Computed values

| Crystal | Theory | Energy change from the start [eV] |
|---|---|---|
| Si: silicon with 1 B and 1 F added, and 3 Si removed, in charge state −1, structure 706c2c | PBEsol | -0.28 |
| TiN: the TiN(001) surface with 1 Cl and 2 H added, and 1 N removed, structure 3fb9c3 | PBEsol | 0.37 |
| HfO2: monoclinic HfO2 with 1 Al and 1 N added, and 1 Hf and 2 O removed, in charge state −2, structure 3550cd | DFT-r2SCAN | -0.13 |
| Al2O3: the α-Al2O3(0001) surface with 1 Cl, 1 F and 2 H added, and 1 O removed, structure a8e102 | DFT-r2SCAN | -1.47 |